Within LDA on rescaled PBEsol geometries, the step (edge ∥ [011]) on the (100) surface (Al termination) of cubic AlNi (Pm-3m) (unreconstructed, one layer high, from the vicinal (5 -1 1) surface with terraces 10.1 Å wide, second lowest-energy edge termination in PBEsol at midway chemical potentials, whose least coordinated atom is Al with 6 neighbours, stoichiometric) (remark: the same calculation in r2SCAN+rVV10 missed its lab check) is found to have a step formation energy per period of 402 meV and a step formation energy per length of 100.2 meV/Å.
Within r2SCAN+rVV10 on rescaled PBEsol geometries, the type-B ledge (close-packed, with a triangular microfacet as its riser) on the (111)-oriented surface of CoSi₂ (fluorite structure, unreconstructed, terrace ending in a whole Si-Co-Si layer, one layer high, from the vicinal (331) surface with terraces 7.6 Å wide, lowest-energy edge termination in PBEsol at midway chemical potentials, whose least coordinated atom is Co with 6 neighbours, stoichiometric) (remark: this method missed its lab check) is found to have a step formation energy per period of 655 meV and a step formation energy per length of 174.6 meV/Å.
Within RPBE on rescaled PBEsol geometries, the [1-210] step (for a miscut toward (10-10)) on the (10-11) surface of hexagonal Ru (P6₃/mmc) (unreconstructed, terrace ending in a close pair of planes, one layer high, from the vicinal (20-21) surface with terraces 8.5 Å wide, lowest-energy edge termination in PBEsol, whose least coordinated atom is Ru with 8 neighbours) (remark: the same calculation in r2SCAN+rVV10 missed its lab check; depends on the convention for the terraces' area, here their perpendicular projection) is found to have a step formation energy per period of 249 meV and a step formation energy per length of 91.3 meV/Å.
The [010]-oriented step edge on the (100) face of cubic TiN (Fm-3m) (unreconstructed, one layer high, from the vicinal (201) surface with terraces 4.2 Å wide) was studied in LDA on rescaled PBEsol geometries (remark: the same calculation in r2SCAN+rVV10 missed its lab check), where its step formation energy per period equals 1252 meV and its step formation energy per length equals 299.5 meV/Å.